r2SCAN predicts that ScCaCF [P4/nmm, no. 129] has a computed band-gap energy of 1.39 eV.